Formula & Theory & Nearest-neighbour distance to Al at the preferred adsorption site [Å] & Elevation above the unadsorbed surface's outermost atom at the energetically lowest site [Å] & Magnitude of the adatom's Hirshfeld magnetic moment (spin only) at the lowest-energy site [Bohr magnetons] & Energy cost of moving from the fcc to the hcp hollow [eV] \\
\hline
a single Ag adatom on Al(111) & r²SCAN+rVV10 & 2.58 & 1.96 & 0.00 & 0.018 \\